* β-Ga2O3 (C2/m), complex of a S dopant on an O site and a Cl dopant on an O site, charge +1, on the O site with 3 Ga at 1.84 to 1.94 Å: DFT (r2SCAN) (remark: such values missed their lab check, which had only other elements) initial-state Ga 2p core-level binding energy shift relative to the pristine crystal for an atom 1.8 Å from the defect center 0.99 eV, initial-state Ga 2p core-level binding-energy shift relative to the perfect crystal (single atom 2.6 Å from the defect center, lower value of the 2 inequivalent sites at that distance) 0.37 eV, initial-state Ga 2p core-level binding energy shift relative to the pristine crystal for an atom 2.6 Å from the defect center (higher value of 2 inequivalent site types at that distance) 0.69 eV, initial-state Ga 2p core-level binding energy shift relative to the pristine crystal for an atom 2.8 Å from the defect center 1.12 eV, initial-state Ga 2p core-level binding-energy shift relative to the perfect crystal (single atom 3.6 Å from the defect center, lower value of the 2 inequivalent sites at that distance) 0.51 eV, initial-state Ga 2p core-level binding energy shift relative to the pristine crystal for an atom 3.6 Å from the defect center (higher value of 2 inequivalent site types at that distance) 0.79 eV